Calculated properties

layered LiRhO2 (space group R-3m) was studied in Boltzmann equation in r²SCAN, where its orientation-averaged phonon thermal conductivity at room temperature from r²SCAN Boltzmann transport calculations equals 6.35 W/m·K and its r2SCAN lattice thermal conductivity at room temperature for a grain size of 20 nm equals 4.2 W/m·K.
Within r²SCAN+rVV10, NaGeP (space group R3m) is found to have a static dielectric constant of 12.
Within r2SCAN, La2SiI (space group R-3m) is found to have a magnetization M of 0.0 μ_B/atom.
Within r²SCAN+rVV10, NaLi3Zn2Cl8 (space group P1) is found to have a mass per unit volume of 2.29 g/cm3 and an energy of cohesion of 3.22 eV per atom.